[r²SCAN+D3(BJ)] TiSnPtS6 (space group R3), +1.2% biaxial strain in the (0001) plane (remark: doubtful: the cells may differ in a second way, such as a distortion that only some of them made, so their differences needn't come from the stated change): lowest optical phonon frequency at Γ (imaginary shown as negative) = 12.84 cm⁻¹
[PBEsol] MgBeZn4S6 (space group P3m1): n_e − n_o = -0.009